Simulation summary

Within r2SCAN meta-GGA, the nickel manganese telluride Ni2MnTe2 [P-3m1] is found to have a bulk modulus B of 74 GPa.